Simulation summary

SrAl2SnO6 [R32] by rigid-ion Morse (force field) -> lowest zone-center optical phonon frequency (negative if imaginary) -171.4 cm-1